When a self-supporting (100)-cut sheet of orthorhombic HfO2 (polar space group Pmn2_1, No. 31) made up of 8 layers of cations (indexed on a 3.4 × 5.1 × 3.8 Å cell, with 2 H2O taken up on each face per 39 Å² cell) is calculated with r2SCAN+rVV10 (remark: not checked against measurements), the effective coordination number in cation layer 1 (counted from the surface, mean of both faces) is 5.7, the effective coordination number in cation layer 2 (counted from the surface, mean of both faces) is 6.8, the effective coordination number in cation layer 3 (counted from the surface, mean of both faces) is 6.7 and the effective coordination number in cation layer 4 (counted from the surface, mean of both faces) is 6.7. When a free-standing (100) film of 6 cation layers cut from non-polar orthorhombic (Pbcn) Hf0.5Zr0.5O2 (indexed on a 4.9 × 5.7 × 5.2 Å cell, Hf and Zr in alternate planes, at -3% biaxial strain, bare) is calculated with r2SCAN+rVV10 (remark: not checked against measurements; it may have no barrier to the lower form; only metastable), the effective coordination number in cation layer 1 (counted from the face with the higher vacuum level) is 4.9, the effective coordination number in cation layer 2 (counted from the face with the higher vacuum level) is 6.3, the effective coordination number in cation layer 3 (counted from the face with the higher vacuum level) is 5.6, the effective coordination number in cation layer 4 (counted from the face with the higher vacuum level) is 5.9, the effective coordination number in cation layer 5 (counted from the face with the higher vacuum level) is 6.6 and the effective coordination number in cation layer 6 (counted from the face with the higher vacuum level) is 5.0. We ran r2SCAN+rVV10 on an unsupported ultrathin film of rutile-phase SnO2 (P42/mnm) consisting of 3 cation planes parallel to (101) (bare) (remark: not checked against measurements) and found that its effective coordination number in cation layer 1 (counted from the surface, mean of both faces) is 4.8 and its effective coordination number in cation layer 2 (counted from the surface, mean of both faces) is 5.9. We ran r2SCAN+rVV10 on a 8-cation-layer (11-20) free-standing slab of La2O3 in the hexagonal P-3m1 phase (indexed on a 3.9 × 3.9 × 6.1 Å cell, with 2 H2O taken up on each face per 41 Å² cell) (remark: not checked against measurements) and found that its effective coordination number in cation layer 1 (counted from the surface, mean of both faces) is 6.1, its effective coordination number in cation layer 2 (counted from the surface, mean of both faces) is 6.4, its effective coordination number in cation layer 3 (counted from the surface, mean of both faces) is 5.8 and its effective coordination number in cation layer 4 (counted from the surface, mean of both faces) is 5.9.